{"compound": "C1 Mo2 Si2 Th1", "space_group": "No. 123", "system": "(102) face", "method": "r2SCAN", "work function φ [eV]": 3.95}
{"compound": "Ir1 Mn1 O4", "space_group": "No. 109", "system": "(100) face", "method": "r2SCAN", "work function φ [eV]": 6.44}
{"compound": "Ga1 Hf2 N1", "space_group": "No. 194", "system": "(10-10) face", "method": "r2SCAN", "work function φ [eV]": 3.69}
{"compound": "Fe2 Ge4 Ho3", "space_group": "No. 12", "system": "(31-1) face", "method": "r2SCAN", "work function φ [eV]": 3.86}
{"compound": "Ge1 Mn5", "space_group": "No. 2", "system": "(211) face", "method": "r2SCAN", "work function φ [eV]": 4.38}
{"compound": "Te4 Zr5", "space_group": "No. 87", "system": "(120) face", "method": "r2SCAN", "work function φ [eV]": 3.53}
{"compound": "Au1 Sc2", "space_group": "No. 62", "system": "(210) face", "method": "r2SCAN", "work function φ [eV]": 3.71}
{"compound": "Al1 Sn3 Zr5", "space_group": "No. 193", "system": "(11-20) face", "method": "r2SCAN", "work function φ [eV]": 3.94}
{"compound": "Ir1 Mo3", "space_group": "No. 223", "system": "(111) face", "method": "r2SCAN", "work function φ [eV]": 4.27}
{"compound": "H6 Mg1 Zr2", "space_group": "No. 164", "system": "(01-11) face", "method": "r2SCAN", "work function φ [eV]": 3.24}
{"compound": "Lu3 Os4 Si13", "space_group": "No. 223", "system": "(110) face", "method": "r2SCAN", "work function φ [eV]": 4.30}
{"compound": "Ge2 La1 Pd1 Rh1", "space_group": "No. 129", "system": "(100) face", "method": "r2SCAN", "work function φ [eV]": 3.96}